First-principles data

According to r2SCAN, a (10-10) slab of hexagonal TiNb2C (space group P6_3/mmc, hexagonal) (10.6 Å thick film) has a surface energy of 2.67 J/m².
According to PBEsol, a (110) slab of tetragonal Ti2Ru3Ni2Al3 (space group P4mm, tetragonal) (6.4 Å thick film) has a density of states N(E) averaged over approximately EF ± 0.2 eV of 0.649 states/eV per atom.
At the r2SCAN level, hexagonal MoCrC2 (space group P6_3/mmc, hexagonal) shows a density of states N(E) averaged over approximately EF ± 0.4 eV of 0.555 states/eV per atom.
At the HSE06 level, the neutral Sn(S) defect (next to 2 Mo and 1 W) in a sheet of SnWMoS6 (27-site supercell) shows a calculated widest band gap in the vicinity of the Fermi level of 0.253 eV and a calculated HOMO-LUMO gap of 0.000 eV.